Computed values

Q: What does HSE06 with spin-orbit coupling where it matters, at 300 K give for Ga2Si3O9 in P-1 (carriers: electrons)?
A: The m*_DOS,e (HSE06) is 0.39 m_0.

Task: estimate the HSE06 with spin-orbit coupling where it matters, at 300 K result for monoclinic Be2GaN4P in Pc.
Answer: m*_DOS,e (HSE06) 1.37 m_0

Q: What does HSE06 with spin-orbit coupling where it matters, at 300 K give for orthorhombic GaInO3 in Pnma?
A: The m*_DOS,e (HSE06) is 0.26 m_0.

Task: estimate the HSE06 with spin-orbit coupling where it matters, at 300 K result for rhombohedral AcAgO2 in R-3m.
Answer: m*_DOS,e (HSE06) 0.62 m_0

Task: estimate the HSE06 with spin-orbit coupling where it matters, at 300 K result for Ruddlesden–Popper Al2Nd2O7Sr (remark: without spin-orbit coupling).
Answer: m*_DOS,e (HSE06) 0.58 m_0

Q: What does HSE06 with spin-orbit coupling where it matters, at 300 K give for monoclinic Ca7Cd2MgO10 in Cm (carriers: electrons)?
A: The m*_DOS,e (HSE06) is 0.40 m_0.

Task: estimate the HSE06 with spin-orbit coupling where it matters, at 300 K result for cubic radium oxide in Fm-3m.
Answer: m*_DOS,e (HSE06) 1.14 m_0

Q: What does HSE06 with spin-orbit coupling where it matters, at 300 K give for tetragonal Al8BeO16Zn3 in P-4m2?
A: The m*_DOS,e (HSE06) is 0.40 m_0.

Task: estimate the HSE06 with spin-orbit coupling where it matters, at 300 K result for tetragonal Ba3O7Sn2 in I4/mmm.
Answer: m*_DOS,e (HSE06) 0.38 m_0

Task: estimate the HSE06 with spin-orbit coupling where it matters, at 300 K result for BeSi4O9 in Ccc2.
Answer: m*_DOS,e (HSE06) 0.52 m_0

Q: What does HSE06 with spin-orbit coupling where it matters, at 300 K give for monoclinic GaN4PZn2 in Pc?
A: The m*_DOS,e (HSE06) is 0.31 m_0.